B4 Ir3 Zr1 (P6₃/m) by r2SCAN => avg. Bader charge (Zr) 1.89 e, avg. Bader charge (Ir) -0.67 e, avg. Bader charge (B) 0.03 e
Nb4C2SbP (P-6m2) by r2SCAN => wavelength of the dip in reflectivity 610 nm, dip reflectivity R_dip 54 %